Within rev-vdW-DF2, Al(CH₂CHCH₂)(N(CH₃)₂) adsorbed on Al/Ir-terminated IrAl(110) is found to have a d(Al–N) in the adsorbate of 1.95 Å and a d(C–N) in the adsorbate of 1.48 Å.